DFT results

At the r²SCAN level, Pb4Cd3Te3Se4 in Cm shows an orientationally averaged effective hole mass (harmonic average) of 0.245 m₀.